Calculated properties

monoclinic PdZrSi3 in P2/m, No. 10 / PET-OMat-S (machine-learned potential) / bulk modulus B: 133 GPa
SrMg2Cu2 in I4/mmm / DFT (PBEsol) / bulk modulus B: 47 GPa
cubic PbCd3Te4 in Pm-3m, No. 221 / MACE-MPA-0 (machine-learned potential) / bulk modulus B: 41 GPa
Ru7Co3 in P-6m2 / PET-OMat-S (machine-learned potential) / bulk modulus B: 247 GPa
rhombohedral Hf2ScLiO6 in R3, No. 146 / SevenNet-0+D3(BJ) (machine-learned potential) / bulk modulus B: 136 GPa
tetragonal InZn2Sc3 in P4/mmm, No. 123 / PET-OMat-S (machine-learned potential) / bulk modulus B: 71 GPa
cubic ZnCuCoTi in F-43m, No. 216 / HSEsol / bulk modulus B: 148 GPa
cubic Ag3AsSe4 in P-43m, No. 215 / DFT (PBEsol) / bulk modulus B: 58 GPa
tetragonal Pt9MnY2 in I4/mmm, No. 139 / PET-OMat-S (machine-learned potential) (remark: not the ground state) / bulk modulus B: 162 GPa
orthorhombic W3Zr2Nb3 in Immm, No. 71 / DFT (r2SCAN) / bulk modulus B: 171 GPa
Ge2Si3C2 in R3m / PET-OMat-S (machine-learned potential) / bulk modulus B: 107 GPa
orthorhombic Y4S3O4 in Amm2, No. 38 / SevenNet-l3i5 (machine-learned potential) / bulk modulus B: 89 GPa